Calculations on CH3CH2CHCH2 adsorbed on Si-terminated PtSi(011) (axes b < a < c) with r2SCAN+rVV10//rev-vdW-DF2 (remark: the same calculation in rev-vdW-DF2 missed its lab check on binding energies) yield a ΔG_ads (harmonic approximation, 200 °C, 10 Pa) of -0.77 eV, a ΔG_ads (harmonic approximation, 300 °C, 10 Pa) of -0.49 eV and a ΔG_ads (harmonic approximation, 400 °C, 10 Pa) of -0.20 eV. With r2SCAN+rVV10//rev-vdW-DF2, we obtain for Ni(CO)4 adsorbed on Ni/Si-terminated NiSi(010) (axes b < a < c) (remark: the same calculation in rev-vdW-DF2 missed its lab check on binding energies) a ΔG_ads (harmonic approximation, 200 °C, 10 Pa) of -0.54 eV, a ΔG_ads (harmonic approximation, 300 °C, 10 Pa) of -0.25 eV and a ΔG_ads (harmonic approximation, 400 °C, 10 Pa) of 0.05 eV. Calculations on the ZnF2 adsorbate on Rh(111) with optB88-vdW//rev-vdW-DF2 (remark: the same calculation in rev-vdW-DF2 missed its lab check on binding energies; some starts fell apart, so it may be short-lived) yield a ΔG_ads (harmonic approximation, 200 °C, 10 Pa) of -0.31 eV, a ΔG_ads (harmonic approximation, 300 °C, 10 Pa) of -0.10 eV and a ΔG_ads (harmonic approximation, 400 °C, 10 Pa) of 0.11 eV. Calculations on the SiCl4 adsorbate on Ru(0001) with rev-vdW-DF2 (remark: this method missed its lab check on binding energies) yield a ΔG_ads (harmonic approximation, 200 °C, 10 Pa) of 0.59 eV, a ΔG_ads (harmonic approximation, 300 °C, 10 Pa) of 0.82 eV and a ΔG_ads (harmonic approximation, 400 °C, 10 Pa) of 1.05 eV. Calculations on NiI2 adsorbed on Si-terminated NiSi2(111) with r2SCAN+rVV10//rev-vdW-DF2 (remark: the same calculation in rev-vdW-DF2 missed its lab check on binding energies) yield a ΔG_ads (harmonic approximation, 200 °C, 10 Pa) of -1.95 eV, a ΔG_ads (harmonic approximation, 300 °C, 10 Pa) of -1.68 eV and a ΔG_ads (harmonic approximation, 400 °C, 10 Pa) of -1.41 eV. Calculations on CH3CCH adsorbed on Si-terminated Mo5Si3(110) with rev-vdW-DF2 (remark: this method missed its lab check on binding energies) yield a ΔG_ads (harmonic approximation, 200 °C, 10 Pa) of -1.28 eV, a ΔG_ads (harmonic approximation, 300 °C, 10 Pa) of -1.01 eV and a ΔG_ads (harmonic approximation, 400 °C, 10 Pa) of -0.73 eV. With RPBE//rev-vdW-DF2, we obtain for the AlCl adsorbate on Mo(110) (remark: the same calculation in rev-vdW-DF2 missed its lab check on binding energies; some starts fell apart, so it may be short-lived) a ΔG_ads (harmonic approximation, 200 °C, 10 Pa) of -1.24 eV, a ΔG_ads (harmonic approximation, 300 °C, 10 Pa) of -1.01 eV and a ΔG_ads (harmonic approximation, 400 °C, 10 Pa) of -0.78 eV. Calculations on SiHF3 adsorbed on Si-terminated tetragonal MoSi2(112) with r2SCAN+rVV10//rev-vdW-DF2 (remark: the same calculation in rev-vdW-DF2 missed its lab check on binding energies) yield a ΔG_ads (harmonic approximation, 200 °C, 10 Pa) of 0.83 eV, a ΔG_ads (harmonic approximation, 300 °C, 10 Pa) of 1.04 eV and a ΔG_ads (harmonic approximation, 400 °C, 10 Pa) of 1.25 eV.